According to DFT-r2SCAN, an O atom (bonded to 2 In and 2 Zn at 2.01 to 2.20 Å) in reduced-density amorphous InGaZnO4 (ρ = 5.24 g cm⁻³) (defect-free, melt-quenched sample 4) (remark: such values missed their lab check; a learned potential made the glass) has a NQCC C_Q for ¹⁷O of 3.06 MHz and an electric-field-gradient (EFG) asymmetry η of 0.46.